Simulation summary

Free holes in monoclinic YCuSnS3 in P2_1/m was studied in r2SCAN + spin-orbit coupling, where its Seebeck coefficient at 300 K (doping 1e+18 per cm³) equals 505 μV/K, its Seebeck coefficient at 300 K (doping 1e+19 per cm³) equals 310 μV/K, its Seebeck coefficient at 300 K (doping 1e+20 per cm³) equals 147 μV/K and its Seebeck coefficient at 300 K (doping 1e+21 per cm³) equals 74 μV/K.

Within r2SCAN + spin-orbit coupling, electron transport in rhombohedral Cs4PbCl6 in R-3c (remark: The electrons are so heavy that they may hop rather than move in bands, which the calculation assumes) is found to have a Seebeck coefficient at 300 K (doping 1e+18 per cm³) of -692 μV/K, a Seebeck coefficient at 300 K (doping 1e+19 per cm³) of -493 μV/K, a Seebeck coefficient at 300 K (doping 1e+20 per cm³) of -294 μV/K and a Seebeck coefficient at 300 K (doping 1e+21 per cm³) of -89 μV/K.

Within HSE06 + spin-orbit coupling, holes in Ag2BeSiS4 in I-4 is found to have a Seebeck coefficient at 300 K (doping 1e+18 per cm³) of 636 μV/K, a Seebeck coefficient at 300 K (doping 1e+19 per cm³) of 439 μV/K, a Seebeck coefficient at 300 K (doping 1e+20 per cm³) of 252 μV/K and a Seebeck coefficient at 300 K (doping 1e+21 per cm³) of 121 μV/K.

Within r2SCAN + spin-orbit coupling, electron transport in rhombohedral InF3 in R-3c is found to have a Seebeck coefficient at 300 K (doping 1e+18 per cm³) of -405 μV/K, a Seebeck coefficient at 300 K (doping 1e+19 per cm³) of -214 μV/K and a Seebeck coefficient at 300 K (doping 1e+20 per cm³) of -69 μV/K.

Within r2SCAN + spin-orbit coupling, electron transport in orthorhombic Y3InO6 in Cmc2_1 is found to have a Seebeck coefficient at 300 K (doping 1e+18 per cm³) of -402 μV/K, a Seebeck coefficient at 300 K (doping 1e+19 per cm³) of -212 μV/K and a Seebeck coefficient at 300 K (doping 1e+20 per cm³) of -69 μV/K.

Free holes in cubic Sc2O3 in Ia-3 was studied in r2SCAN + spin-orbit coupling, where its Seebeck coefficient at 300 K (doping 1e+18 per cm³) equals 759 μV/K, its Seebeck coefficient at 300 K (doping 1e+19 per cm³) equals 561 μV/K, its Seebeck coefficient at 300 K (doping 1e+20 per cm³) equals 363 μV/K and its Seebeck coefficient at 300 K (doping 1e+21 per cm³) equals 168 μV/K.

Within r2SCAN + spin-orbit coupling, free holes in rhombohedral Mo2Sb2O11 in R-3m is found to have a Seebeck coefficient at 300 K (doping 1e+18 per cm³) of 707 μV/K, a Seebeck coefficient at 300 K (doping 1e+19 per cm³) of 509 μV/K, a Seebeck coefficient at 300 K (doping 1e+20 per cm³) of 317 μV/K and a Seebeck coefficient at 300 K (doping 1e+21 per cm³) of 166 μV/K.

Electron transport in orthorhombic Ga5As2PS3 in Pmm2 was studied in r2SCAN + spin-orbit coupling, where its Seebeck coefficient at 300 K (doping 1e+18 per cm³) equals -317 μV/K, its Seebeck coefficient at 300 K (doping 1e+19 per cm³) equals -158 μV/K and its Seebeck coefficient at 300 K (doping 1e+20 per cm³) equals -58 μV/K.

Free holes in tetragonal Zn2SiTe4 in I-42m was studied in HSE06 + spin-orbit coupling, where its Seebeck coefficient at 300 K (doping 1e+18 per cm³) equals 516 μV/K, its Seebeck coefficient at 300 K (doping 1e+19 per cm³) equals 320 μV/K, its Seebeck coefficient at 300 K (doping 1e+20 per cm³) equals 141 μV/K and its Seebeck coefficient at 300 K (doping 1e+21 per cm³) equals 41 μV/K.

Free holes in cubic AgPF6 in Fm-3m was studied in HSE06 + spin-orbit coupling (remark: The holes are so heavy that they may hop rather than move in bands, which the calculation assumes), where its Seebeck coefficient at 300 K (doping 1e+18 per cm³) equals 828 μV/K, its Seebeck coefficient at 300 K (doping 1e+19 per cm³) equals 630 μV/K, its Seebeck coefficient at 300 K (doping 1e+20 per cm³) equals 431 μV/K and its Seebeck coefficient at 300 K (doping 1e+21 per cm³) equals 231 μV/K.

Within r2SCAN + spin-orbit coupling, electron transport in trigonal Mg2Al2S5 in P-3m1 is found to have a Seebeck coefficient at 300 K (doping 1e+18 per cm³) of -550 μV/K, a Seebeck coefficient at 300 K (doping 1e+19 per cm³) of -354 μV/K, a Seebeck coefficient at 300 K (doping 1e+20 per cm³) of -175 μV/K and a Seebeck coefficient at 300 K (doping 1e+21 per cm³) of -50 μV/K.

Electrons in TaNbO5 in Cc was studied in r2SCAN + spin-orbit coupling, where its Seebeck coefficient at 300 K (doping 1e+18 per cm³) equals -543 μV/K, its Seebeck coefficient at 300 K (doping 1e+19 per cm³) equals -346 μV/K, its Seebeck coefficient at 300 K (doping 1e+20 per cm³) equals -165 μV/K and its Seebeck coefficient at 300 K (doping 1e+21 per cm³) equals -63 μV/K.

Within r2SCAN + spin-orbit coupling, free holes in monoclinic NaSCN·2H2O in C2/c is found to have a Seebeck coefficient at 300 K (doping 1e+18 per cm³) of 665 μV/K, a Seebeck coefficient at 300 K (doping 1e+19 per cm³) of 466 μV/K, a Seebeck coefficient at 300 K (doping 1e+20 per cm³) of 267 μV/K and a Seebeck coefficient at 300 K (doping 1e+21 per cm³) of 71 μV/K.

Electron transport in tetragonal Sr2AlO3F in P4/nmm was studied in HSE06 + spin-orbit coupling, where its Seebeck coefficient at 300 K (doping 1e+18 per cm³) equals -410 μV/K, its Seebeck coefficient at 300 K (doping 1e+19 per cm³) equals -219 μV/K, its Seebeck coefficient at 300 K (doping 1e+20 per cm³) equals -71 μV/K and its Seebeck coefficient at 300 K (doping 1e+21 per cm³) equals -24 μV/K.

Within r2SCAN + spin-orbit coupling, electron transport in vacancy-ordered double perovskite Cs2PtCl6 is found to have a Seebeck coefficient at 300 K (doping 1e+18 per cm³) of -570 μV/K, a Seebeck coefficient at 300 K (doping 1e+19 per cm³) of -373 μV/K, a Seebeck coefficient at 300 K (doping 1e+20 per cm³) of -186 μV/K and a Seebeck coefficient at 300 K (doping 1e+21 per cm³) of -54 μV/K.

Free holes in cubic TiRuRhAl in F-43m was studied in r2SCAN + spin-orbit coupling (remark: The undoped crystal's own electrons and holes change the coefficient by 10 μV/K or more up to 10¹⁹ per cm³ at 300 K, up to 10²⁰ at 600 K and up to 10²⁰ at 900 K, and the second set's often at heavier doping and lower temperature too. Those values, of which some even have their sign reversed, hang on the gap, and on giving electrons and holes the same relaxation time. HSE06 gives these bands a gap of 0.45 eV), where its Seebeck coefficient at 300 K (doping 1e+18 per cm³) equals -35 μV/K, its Seebeck coefficient at 300 K (doping 1e+19 per cm³) equals 60 μV/K, its Seebeck coefficient at 300 K (doping 1e+20 per cm³) equals 87 μV/K and its Seebeck coefficient at 300 K (doping 1e+21 per cm³) equals 25 μV/K.

Electron transport in hexagonal ZnS was studied in r2SCAN + spin-orbit coupling, where its Seebeck coefficient at 300 K (doping 1e+20 per cm³) equals -31 μV/K.

Within HSE06 + spin-orbit coupling, electron transport in wurtzite-derived CdGeN2 is found to have a Seebeck coefficient at 300 K (doping 1e+18 per cm³) of -277 μV/K, a Seebeck coefficient at 300 K (doping 1e+19 per cm³) of -109 μV/K and a Seebeck coefficient at 300 K (doping 1e+20 per cm³) of -29 μV/K.

Within r2SCAN + spin-orbit coupling, electron transport in orthorhombic Mg5ZnN4 in Pmmn is found to have a Seebeck coefficient at 300 K (doping 1e+18 per cm³) of -280 μV/K, a Seebeck coefficient at 300 K (doping 1e+19 per cm³) of -112 μV/K and a Seebeck coefficient at 300 K (doping 1e+20 per cm³) of -30 μV/K.

Free holes in trigonal SrMgCr2O8 in P-3m1 was studied in HSE06 + spin-orbit coupling, where its Seebeck coefficient at 300 K (doping 1e+18 per cm³) equals 634 μV/K, its Seebeck coefficient at 300 K (doping 1e+19 per cm³) equals 436 μV/K, its Seebeck coefficient at 300 K (doping 1e+20 per cm³) equals 238 μV/K and its Seebeck coefficient at 300 K (doping 1e+21 per cm³) equals 64 μV/K.

Electrons in SrYSi4N7 in P63mc was studied in r2SCAN + spin-orbit coupling, where its Seebeck coefficient at 300 K (doping 1e+18 per cm³) equals -398 μV/K, its Seebeck coefficient at 300 K (doping 1e+19 per cm³) equals -208 μV/K, its Seebeck coefficient at 300 K (doping 1e+20 per cm³) equals -74 μV/K and its Seebeck coefficient at 300 K (doping 1e+21 per cm³) equals -33 μV/K.

Within HSE06 + spin-orbit coupling, holes in CaCd2As2 in P-3m1 is found to have a Seebeck coefficient at 300 K (doping 1e+18 per cm³) of 416 μV/K, a Seebeck coefficient at 300 K (doping 1e+19 per cm³) of 246 μV/K, a Seebeck coefficient at 300 K (doping 1e+20 per cm³) of 102 μV/K and a Seebeck coefficient at 300 K (doping 1e+21 per cm³) of 32 μV/K.

Free holes in orthorhombic As2SO6 in P2_12_12 was studied in r2SCAN + spin-orbit coupling, where its Seebeck coefficient at 300 K (doping 1e+18 per cm³) equals 575 μV/K, its Seebeck coefficient at 300 K (doping 1e+19 per cm³) equals 378 μV/K, its Seebeck coefficient at 300 K (doping 1e+20 per cm³) equals 188 μV/K and its Seebeck coefficient at 300 K (doping 1e+21 per cm³) equals 63 μV/K.

Within HSE06 + spin-orbit coupling, free holes in α-HgS is found to have a Seebeck coefficient at 300 K (doping 1e+18 per cm³) of 628 μV/K, a Seebeck coefficient at 300 K (doping 1e+19 per cm³) of 430 μV/K, a Seebeck coefficient at 300 K (doping 1e+20 per cm³) of 239 μV/K and a Seebeck coefficient at 300 K (doping 1e+21 per cm³) of 80 μV/K.